Crystal	Case	Functional	Remark	Length of the new Si-O bond in the product [Å]	Length of the new O-H bond in the product [Å]
amorphous SiO2 with 1.4 free OH per nm²	etch step (*O)3Si(OH) + H2O(g) + H2O(g) → (*O)2Si(OH)2 + *OH + H2O(g) (H2O breaking the Si-O back bond, with a second H2O as the proton's relay), at the Si that starts bonded to O at 1.62, O at 1.64, O at 1.64 and O at 1.66 Å, whose 1.66 Å bond breaks, 1.45 nm² cell	r2SCAN+rVV10	one patch of a glass that a learned potential made; one site of one small amorphous model; the surface is metastable, as it has a lower form	1.62	0.97